First-principles data

formula  system  functional  remark  Ir Bader charge (ground state) [e]  q_Bader(Ir) with the core hole (hole charge included) [e]
clean Ir(111)  surface Ir atom (bonded to 9 Ir, and to C and Ir of the adsorbate; 0.3 Å above the adsorbate-free surface's top heavy atom) beside intact adsorbed (1,3-cyclohexadiene)(methylcyclopentadienyl)iridium, coverage 0.98 per nm²  r2SCAN on r2SCAN+rVV10 geometries  partly dissociated, with a bond stretched by over 18%  0.01  -0.15